Simulation summary

## Nb13Au3 in Pmmm
r²SCAN results
length of lattice vector a: 5.234 Å
cell parameter along the b axis: 5.235 Å
unit cell dimension c: 10.46 Å

## CsVMo₂O₈ in P3̄, no. 147
r²SCAN results
length of lattice vector a: 5.704 Å
unit cell dimension c: 8.002 Å

## Rb₄K₂Fe₂O₅ in Cm, no. 8, Ba_K, 1 in 4
PBEsol results
length of lattice vector a: 6.967 Å
cell parameter along the b axis: 11.38 Å
unit cell dimension c: 6.880 Å
mean distance between the dopant and its 4 nearest neighbours: 2.542 Å
change in average atomic volume: 0.584 %

## SnF3 in Fm-3m
PBEsol results
length of lattice vector a: 8.692 Å
experiment: a = 8.321 Å (γ, ordered ReO3 type, 497 K, neutron powder diffraction)